DFT results

Task: estimate the PBEsol on HSE06 geometries result for the Cd-In pair (Cd_Ga–In_Ga) in GaN (gallium(III) nitride) (charge 0, spin 1/2, about Cs symmetry, nucleus: Cd with 4 N at 2.14 to 2.25 Å, part of the defect, 2.25 Å from the atom with the most spin) (remark: the isotropic part lacks core polarization).
Answer: isotropic part of the hyperfine interaction with cadmium-111 138 MHz and ¹¹¹Cd dipolar hyperfine constant A_dip (A∥ = A_iso + 2A_dip) -28.2 MHz